Simulation summary

Within rev-vdW-DF2, ordered Si₀.₅Ge₀.₅CO₄ in P1, triclinic is found to have a mean electron mass of 0.95 electron masses.